With LDA, we obtain for a (010) slab of C2Ge5Si3 in Imm2 (7.3 Å film) (remark: doubtful: it includes the strain energy of another functional's geometry) a surface formation energy of 1.0 J m⁻².
With r²SCAN, we obtain for a (11-20) slab of CoFe2Ni4 in R3m (4.9 Å film) a surface formation energy of 2.4 J m⁻².